Computed values

1. Ge4Se3Te [P21/m], 2D slab, 1L: r²SCAN+rVV10 cleavage energy 0.46 J/m2
2. W2SeTe3 [P2/m], 2D slab, 4 monolayers: rVV10 cleavage energy 0.49 J/m2
3. Bi2In2Sb2Te9 [C2/m], 2D slab, 2 monolayers: r²SCAN+D3(BJ) cleavage energy 0.32 J/m2
4. Sn2SSe3 [Cm], 2D slab, 1L: r²SCAN+D3(BJ) cleavage energy 0.29 J/m2
5. BiSb3Se4Te2 [Cm], 2D slab, 3 monolayers: HSE06+D3 cleavage energy 0.23 J/m2
6. ZrSnSe4 [Pmn21], sheet, 2 layers: optB88-vdW cleavage energy 0.37 J/m2
7. uranyl metaborate [C2], 2D slab, 2 monolayers: r²SCAN+D4 cleavage energy 0.36 J/m2
8. AuInTe2 [Pccm], 2D slab, 4 monolayers: PBEsol+D4 cleavage energy 0.49 J/m2
9. NiTeS [P3m1], sheet, 4 layers: r²SCAN+D3(BJ) cleavage energy 0.81 J/m2
10. Zr2SSeTe2 [Pm], 2D slab, 2 monolayers: r²SCAN+D3(BJ) cleavage energy 0.36 J/m2
11. TeAsI [P21/m], 2D slab, 3 monolayers: r²SCAN+D3(BJ) cleavage energy 0.27 J/m2
12. HgGaTeI [P3m1], 2D slab, 1L: r²SCAN+rVV10 cleavage energy 0.24 J/m2
13. titanium trisulfide [Cmcm], 2D slab, 3 monolayers: r²SCAN+D3(BJ) cleavage energy 0.39 J/m2
14. TaWS3Se [Pm], 2D slab, 3 monolayers: rVV10 cleavage energy 0.50 J/m2
15. WMoO6 [Pm], 2D slab, 2 monolayers: r²SCAN+rVV10 cleavage energy 0.46 J/m2
16. In2TeSe [Cm], 2D slab, 2 monolayers: HSE06+D3 cleavage energy 0.24 J/m2
17. niobium tetrafluoride [I4/mmm], 2D slab, 1L: r²SCAN+D3(BJ) cleavage energy 0.41 J/m2
18. HfSn2Se6 [P-31m], 2D slab, 2 monolayers: SevenNet-l3i5+D3(BJ) (machine-learned potential) cleavage energy 0.36 J/m2
19. WReS3Se [Cm], 2D slab, 2 monolayers: rVV10 cleavage energy 0.50 J/m2
20. Mo3S2Se4 [Cm], 2D slab, 1L: r²SCAN+D3(BJ) cleavage energy 0.46 J/m2
21. SbSeCl [P3m1], 2D slab, 3 monolayers: rVV10 cleavage energy 0.42 J/m2
22. SrBiSe2F [P4/nmm], 2D slab, 1L: rVV10 cleavage energy 0.61 J/m2
23. aluminum chloride [R-3], 2D slab, 2 monolayers: PET-OMAD-S+D3(BJ) (machine-learned potential) cleavage energy 0.26 J/m2
24. gamma′-gallium selenide, 2D slab, 3 monolayers: PET-OMAD-S+D3(BJ) (machine-learned potential) cleavage energy 0.50 J/m2